First-principles data

According to EV93, tetragonal BeMg3Te4 [P-4m2] has a theoretical minimum direct band gap of 2.833 eV. According to r2SCAN+rVV10, trigonal PtS3SeTa [P3m1] has a density of states within about 0.2 eV of the Fermi energy of 0.339 states/eV per atom, a G_VRH of 29.75 GPa, a Young's modulus (Voigt–Reuss–Hill average) of 73.55 GPa, a C11 of 171.5 GPa, a C12 of 47.81 GPa and a C13 of 18.44 GPa.